Formula & Space group & System & Theory & Remark & Distance between the Be-Te neighbours that the load stretches most (at 45% tensile strain) [Å] & Distance between the Be-Te neighbours that the load stretches most (at 47.5% tensile strain) [Å] & Distance between the Be-Te neighbours that the load stretches most (at 50% tensile strain) [Å] & Distance between the Be-Te neighbours that the load stretches most (at 52.5% tensile strain) [Å] \\
\hline
beryllium telluride & F$\bar{4}$3m & under [100] uniaxial tensile stress & r2SCAN & past the first instability in r2SCAN & 2.824 & 2.849 & 2.875 & 2.895 \\